compound	symmetry	method	r2SCAN electronic dielectric constant
BaHfV2O8	No. 12	r²SCAN	3.57
LuBi2O4I	P4/mmm	r²SCAN	6.03
cubic elpasolite Cs2KYF6	-	r²SCAN	2.14
LiCuF4	No. 14	r²SCAN	4.27
ZnAl2SnN4	I-4	r²SCAN	5.25
half-Heusler LiZnAs	F-43m	r²SCAN	10.35
Ba2SrPb2O7	No. 8	r²SCAN	5.27
KCuS	No. 62	r²SCAN	3.69
LaSeI	R-3m	r²SCAN	4.85
KAlSe2	No. 140	r²SCAN	4.53
LiOH	Ama2	r²SCAN	2.32
Ti2SnS5	No. 11	r²SCAN	11.48